DFT results

We ran HSE on Mg<sub>6</sub>SSe<sub>4</sub>Te (C2/m, #12) and found that its formation enthalpy is -1.3 eV/atom. When an oxygen substitutional on nitrogen (O<sub>N</sub>) in Hf<sub>5</sub>N<sub>2</sub>Zr<sub>2</sub> (C2/m, #12) (substitution level 1/8) is calculated with r²SCAN, the density of electronic states g(E) within roughly 0.4 eV on either side of the Fermi level is 0.798 states/eV per atom.